Computed values

At the r²SCAN level, a (001) slab of GdTa3O9 (P21/m) (top layer 2 O, then Gd) shows a shift of the outer O atoms toward the vacuum, relative to the slab midplane of 0.01 Å.
According to r2SCAN+rVV10, a (100) slab of Hg2Cd2ZnSe5 (I-4m2) (top layer Hg2Cd2ZnSe5, then Hg2Cd2ZnSe5) has a shift of the outer Hg atoms toward the vacuum, relative to the slab midplane of -0.53 Å, a shift of the outer Cd atoms toward the vacuum, relative to the slab midplane of -0.55 Å and a shift of the outer Zn atoms toward the vacuum, relative to the slab midplane of -0.58 Å.